DFT results

## Co2NiGa3 in P-3m1, (10-10) surface, 10.5 Å film
DFT-PBEsol results
net moment: 0.04 μB per atom

## YPdAl in Pnma, (001) surface, 15.3 Å film
HSE03 results
calculated band gap: 0.00 eV

## Sr2Pd4P3Sb in P-4m2, Pb at the Sb position, 1 in every 4 substituted
DFT-PBEsol results
substitution energy: 0.76 eV

## CoPtNi2 in I-4m2, neutral N interstitial, 32-atom cell, from the pure elements
PET-OMat-S (machine-learned potential) results
defect formation energy: 0.98 eV

## LaRhIn in P31m, neutral antisite La on the In sublattice, 27-atom simulation cell, with respect to the elemental phases
rev-vdW-DF2 results
remark: doubtful: it includes the strain energy of another functional's geometry
defect formation energy: 0.62 eV

## KAuCl2 in C2/m, (100)-oriented surface, slab thickness = 8.1 Å
GAM results
electron affinity: 2.85 eV

## Ta6Nb5 in C2/m, (100)-oriented surface, slab thickness = 17.6 Å
vdW-DF2 results
remark: doubtful: it includes the strain energy of another functional's geometry
surface energy: 2.15 J/m²

## Ti3VO8 in Immm, neutral Ti vacancy (site 2 of 2), 36-atom cell
DFT-PBEsol results
mean outward shift of the defect site's first shell of neighbours: 0.148 Å
largest shift of a host atom: 0.226 Å

## Zn3Sn5O8 in P4mm
rVV10 results
energy of formation: -1.31 eV per atom

## Zn4TeSSe2 in Pm
WC results
mean electron mass: 0.11 electron masses

## SnGe2 in C2/m
r²SCAN+rVV10 results
remark: doubtful: it includes the strain energy of another functional's geometry
energy of formation: 0.05 eV per atom

## Sc4Co2Au in R-3m, (0001) surface, 14.2 Å film
MS-B86bl results
work function: 2.57 eV